Calculated properties

An antimony atom occupying a tellurium lattice site in ScRbTe$_2$ [R-3m, #166] (1/14 substitution) was studied in GGA-PBEsol, where its calculated widest band gap in the vicinity of the Fermi level equals 0.520 eV and its calculated occupied-unoccupied gap equals 0.000 eV.
Within r²SCAN, a bismuth atom occupying an antimony lattice site (4-fold site) in Pd$_2$BaSb$_2$ [P4/nmm, #129] (1/12 substitution) is found to have an a-axis lattice constant of 4.781 Å, a length of lattice vector c of 10.80 Å, an average nearest-neighbor distance at the 4-coordinate dopant site of 2.825 Å and a change in average atomic volume of 0.616 %.
Within HSE06+D3(BJ), a chlorine atom occupying a selenium lattice site (site 3 of 4) in Mo$_3$TaSe$_8$ [Pmm2, #25] (1/16 substitution) is found to have an electronic density of states near the Fermi level (within about 0.4 eV) of 0.187 states/eV per atom.
A neutral tin vacancy defect in SnRh$_2$Y [P4/mmm, #123] (supercell of 32 atoms) was studied in SG4, where its electronic density of states near the Fermi level (within about 0.4 eV) equals 0.443 states/eV per atom.
Within HISS, Fe4Co6Ni5Pd [P1] is found to have an electronic density of states near the Fermi level (within about 0.4 eV) of 0.211 states/eV per atom, a spin polarization ratio near the Fermi energy of -5.22 % and a largest local spin magnetic moment μ$_{spin}$ of 3.195 Bohr magnetons.
Within rev-vdW-DF2, Zr$_2$HfS$_3$Se$_3$ [Cm, #8] (remark: doubtful) is found to have a conduction-band effective mass of 0.53 m_0.
Within HISS+SOC, a (11-20) slab of GaCs$_3$F$_6$ [R-3, #148] (10.1-Å-thick slab) (remark: doubtful: the cells may differ in a second way, such as a distortion that only some of them made, so their differences needn't come from the stated change) is found to have a CBM depth below vacuum of 1.3 eV.
The I_{Te} defect in Be2CuGaTe4 [I-42m] (substitution level 1/16) was studied in r²SCAN, where its ΔE$_{sub}$ equals 1.3 eV.
Within GGA-PBEsol, AgPtMn$_2$ [F222, #22] is found to have a net magnetic moment μ of 2.0 μB/atom.
Within PET-OMAD-S (machine-learned potential), Pt3SeTe5 [P31m] is found to have a Hill shear modulus of 18.43 GPa, a Hill Young's modulus E$_H$ of 50.01 GPa, a c$_{11}$ of 142.1 GPa, a c$_{12}$ of 48.68 GPa, a c$_{13}$ of 46.48 GPa and a c$_{33}$ of 48.21 GPa.
A neutral tin vacancy defect in SnPb$_2$Br$_6$ [R-3m, #166] (36-atom supercell, referenced to the pure elements) was studied in DFT-LDA, where its energy of formation equals 2.1 eV.
NaRbSe [P4/nmm, #129] was studied in r²SCAN, where its hole effective mass (harmonic mean over directions) equals 1.259 m_0.
Ni$_2$TaHf$_3$ [Fmm2, #42] was studied in GGA-PBEsol, where its lowest q = 0 optical phonon frequency ν$_{opt}$ (minus sign if imaginary) equals 92.24 1/cm.
Within HISS, a (100) slab of Tl$_2$CaBr$_4$ [C2/m, #12] (6.1-Å-thick slab) is found to have a calculated direct band gap of 4.739 eV.
Within HSE12, a (100) slab of Cd$_4$PbTe$_5$ [Imm2, #44] (4.6-Å-thick slab) is found to have a calculated direct band gap of 2.991 eV.
Within r²SCAN, a neutral Mg interstitial in MgAg3Ga3 [R-3] (28-atom cell) is found to have a largest host-atom relaxation distance of 2.360 Å.
Within GGA-PBEsol, ordered PbSe$_{0.25}$Te$_{0.25}$S$_{0.5}$ [Cmmm, #65] is found to have a ΔE$_f$ of -0.5 eV atom⁻¹.
V substituting for Os in K2OsBr6 [I4/m] (1 in 4) was studied in r²SCAN, where its electronic density of states near the Fermi level (within about 0.4 eV) equals 0.343 states/eV per atom, its spin polarization ratio near the Fermi energy equals -58.93 %, its total spin magnetic moment of the cell equals 8.851 Bohr magnetons and its largest local spin magnetic moment μ$_{spin}$ equals 1.865 Bohr magnetons.
Within BEEF-vdW, a sheet of Cu2ZrS3 [P21/m] (1 layer) (remark: doubtful: it includes the strain energy of another functional's geometry) is found to have a ΔE$_f$ of -0.8 eV atom⁻¹.
Within GGA-PBEsol, ordered Ta$_{0.5}$Nb$_{1.5}$Ru [Amm2, #38] is found to have a cell volume per atom of 16 Å³/atom.
Pb substituting for In (site 2 of 2) in In3GaAs2Sb2 [C2] (1 in 12) was studied in HSE, where its calculated occupied-unoccupied gap equals 0.000 eV.
Within r2SCAN+rVV10, a neutral Cd vacancy in MgCdS2 [P-4m2] (32-atom cell, from the pure elements) (remark: doubtful: it includes the strain energy of another functional's geometry) is found to have an energy of formation of 4.9 eV.
A (010) slab of SnPt$_5$ [Cmmm, #65] (11.9-Å-thick slab) was studied in HSE (remark: doubtful: it includes the strain energy of another functional's geometry), where its γ$_{surf}$ equals 1.8 J/m^2.
Within r²SCAN, a neutral Zr vacancy in Zr2RhNiCu2In2 [P-4m2] (32-atom cell) is found to have a mean outward displacement of first-shell atoms from the defect site of -0.305 Å and a largest host-atom relaxation distance of 1.171 Å.
MgB [R-3m] was studied in r²SCAN, where its a-axis lattice constant equals 3.123 Å, its length of lattice vector c equals 17.94 Å, its mass density equals 2.309 g/cc, its average distance from each atom to its closest neighbor equals 2.125 Å and its minimum interatomic distance equals 1.803 Å.
Within r²SCAN, a film, in (110) orientation, of MnInI$_3$ (thickness ≈ 8 Å, indices referred to the ordered cell, Br substituted for the outermost I) is found to have a net magnetic moment μ of 1.0 μB/atom.
Within HSE, a (001) slab of MoTi$_5$ [P-1, #2] (19.8-Å-thick slab) is found to have a work function of 4.2 eV.
Within GGA-PBEsol, a tin atom occupying an antimony lattice site in PtSr$_2$NSb [P4/mmm, #123] (1/6 substitution) is found to have a ΔE$_{sub}$ of 0.9 eV.
Within PET-OMat-S (machine-learned potential), a bromine atom occupying an iodine lattice site in gamma-Ag$_3$SI (1/9 substitution) is found to have a ΔE$_{sub}$ of -0.3 eV.
Within r2SCAN+D3(BJ), neutral antisite selenium on the sulfur sublattice in TaHf$_3$S$_2$Se$_6$ [P2/m, #10] (supercell of 36 atoms) is found to have an electronic density of states near the Fermi level (within about 0.4 eV) of 0.292 states/eV per atom.
The (010) surface of Y3FeAg [P21/m] (5.7 Å film) was studied in SG4 (remark: doubtful: it includes the strain energy of another functional's geometry), where its γ$_{surf}$ equals 1.1 J/m^2.
Within N12, ordered Sr$_2$Si$_{0.5}$Ge$_{0.5}$O$_4$ [Cmmm, #65] is found to have a Hill shear modulus of 83.47 GPa, a Hill Young's modulus E$_H$ of 207.1 GPa, a Γ-point frequency of the computational cell's topmost phonon branch of 749.8 1/cm, a mixing energy relative to Sr$_2$SiO$_4$ and Sr$_2$GeO$_4$ in the I4/mmm structure of -1.047 meV/atom, a ν$_{VRH}$ of 0.241 and a longitudinal wave velocity of the polycrystalline aggregate of 6.599 km s⁻¹.